thermal ALD of Ir on Ir(111) from Ir(EtCp)(cod), then CH3CH(CH3)OH, doses: 10 Pa for 2 s then 100 Pa for 10 s, with 5 s purges, cod: 1,5-cyclooctadiene by a mean-field microkinetic model on optB88-vdW//rev-vdW-DF2 (worse than guessing on published processes) (remark: this model missed its lab check; the model has no sink for the precursor's carbon, so any that stays limits growth; no growth of Ir, with solid C favoured; that may be false, as this functional puts deposition too far uphill; not yet steady) -> net growth per cycle (GPC) of Ir at 100 °C 0.0062 atoms/nm²